1. GeSe2O6 (P21/c): DFT-LDA (remark: doubtful: it includes the strain energy of another functional's geometry) ΔH_f -1.32 eV per atom
2. KH2I (Pmmn): SevenNet-l3i5+D3(BJ) (machine-learned potential) (remark: doubtful: it relaxed to a cell whose proportions differ from the given one's by over 8%) cell volume per atom 30.6 A^3/atom
3. Hf2ZrSe2Te4 (P3m1), -1.6% [11-20] uniaxial strain: HSE06+D3(BJ) calculated band gap 0.00 eV
4. Zr2TiAu (P4/mmm), (100)-plane biaxial strain: +1.6%: r2SCAN meta-GGA cell volume per atom 20.4 A^3/atom
5. CsTlO2 (R-3m), -2.25% biaxial strain in the (0001) plane, other dimensions held: DFT (PBEsol) lowest optical phonon frequency at Γ (imaginary shown as negative) 55.42 1/cm, mean high-frequency relative permittivity 5.548, directionally averaged long-wavelength refractive index 2.356
6. Ti2Pt2GePb (R3m): EV93 m_e* 0.69 m0
7. Rb2SrIn (P4/mmm), lattice fixed to that of Ba2SrIn: DFT (PBEsol) calculated band gap 0.00 eV
8. SrRuSi3 (I4mm): r2SCAN meta-GGA density of states within about 0.2 eV of the Fermi energy 0.428 states/eV per atom, directionally averaged bare plasma frequency 4.370 eV, ab-plane unscreened plasma frequency 4.597 eV, Drude ħω_p (c-axis component) 3.878 eV, bulk resistivity × MFP, directional mean 15.47 10⁻¹⁶ Ω m², ab-plane ρ × λ 13.84 10⁻¹⁶ Ω m²
9. NbMo2Al9 (Fmmm): vdW-DF2 density of states within about 0.4 eV of the Fermi energy 0.427 states/eV per atom
10. Rh3CuTi4 (P4/mmm): MACE-MPA-0 (machine-learned potential) (remark: without LO-TO splitting) top zone-centre optical mode 268 1/cm
11. Cu2ZrP2 (P-3m1), +3% [0001] uniaxial strain: DFT-LDA lowest optical phonon frequency at Γ (imaginary shown as negative) 112.4 1/cm
12. ordered In0.6Al0.4P0.4Sb0.6 (R3m), (0001)-plane biaxial strain: -1.5%: SevenNet-0 (machine-learned potential) strain energy per atom 3.316 meV atom⁻¹, average in-plane normal stress (+ tensile, − compressive) -1.212 GPa